We ran PBEsol+DMFT on TaTi2C in Cmmm and found that its maximum long-time d-shell magnetic moment in the paramagnetic phase is 0.105 μB, its largest instantaneous d-shell magnetic moment is 1.583 μB and its ratio of the quasiparticle effective mass to the band mass is 1.103. When NiZnC4N4 in P42/mcm (at 3 GPa) is calculated with PBEsol+DMFT, the maximum long-time d-shell magnetic moment in the paramagnetic phase is 0.050 μB and the largest instantaneous d-shell magnetic moment is 0.916 μB. We ran PBEsol+DMFT on Ti2MoTe6 in C2/m and found that its maximum long-time d-shell magnetic moment in the paramagnetic phase is 0.833 μB, its largest instantaneous d-shell magnetic moment is 1.998 μB and its ratio of the quasiparticle effective mass to the band mass is 1.462. We ran PBEsol+DMFT on Ag4Co3IrTe8 in R-3m and found that its maximum long-time d-shell magnetic moment in the paramagnetic phase is 0.145 μB, its largest instantaneous d-shell magnetic moment is 1.314 μB and its ratio of the quasiparticle effective mass to the band mass is 1.157. When La3IrNi2Pb3 in P-62m ((0001) biaxial strain, ε = -2.25%) is calculated with PBEsol+DMFT, the maximum long-time d-shell magnetic moment in the paramagnetic phase is 0.055 μB, the largest instantaneous d-shell magnetic moment is 1.000 μB and the ratio of the quasiparticle effective mass to the band mass is 1.105. We ran PBEsol+DMFT on HfTiIr2Co2Ga2 in P-4m2 and found that its maximum long-time d-shell magnetic moment in the paramagnetic phase is 0.706 μB, its largest instantaneous d-shell magnetic moment is 1.534 μB and its ratio of the quasiparticle effective mass to the band mass is 2.186. When HfV2C2 in R-3m (+1.5% uniaxial strain parallel to [11-20]) is calculated with PBEsol+DMFT, the maximum long-time d-shell magnetic moment in the paramagnetic phase is 0.122 μB, the largest instantaneous d-shell magnetic moment is 1.758 μB and the ratio of the quasiparticle effective mass to the band mass is 1.201. We ran PBEsol+DMFT on Rh2AgCu3 in P4/mmm and found that its maximum long-time d-shell magnetic moment in the paramagnetic phase is 0.277 μB, its largest instantaneous d-shell magnetic moment is 1.216 μB and its ratio of the quasiparticle effective mass to the band mass is 1.307. We ran PBEsol+DMFT on Ti2Co3Cu in R-3m and found that its maximum long-time d-shell magnetic moment in the paramagnetic phase is 0.454 μB, its largest instantaneous d-shell magnetic moment is 1.654 μB and its ratio of the quasiparticle effective mass to the band mass is 1.605. When K2PdBr3Cl in Amm2 is calculated with PBEsol+DMFT, the maximum long-time d-shell magnetic moment in the paramagnetic phase is 0.000 μB and the largest instantaneous d-shell magnetic moment is 0.803 μB. When gamma-PdCl2 in P21/c is calculated with PBEsol+DMFT, the maximum long-time d-shell magnetic moment in the paramagnetic phase is 0.008 μB and the largest instantaneous d-shell magnetic moment is 0.830 μB. When BaMnAlIn2 in P4/mmm is calculated with PBEsol+DMFT, the maximum long-time d-shell magnetic moment in the paramagnetic phase is 0.999 μB, the largest instantaneous d-shell magnetic moment is 2.234 μB and the ratio of the quasiparticle effective mass to the band mass is 1.741.